At the RPBE level, H at the Σ27 (115)[1-10] symmetric tilt grain boundary in fcc Cu (one solute atom per 1.00 nm²) (remark: the same calculation in r2SCAN missed its lab check) shows a segregation energy from an interstitial site in bulk Cu (negative if bound) (most stable site) of -0.10 eV.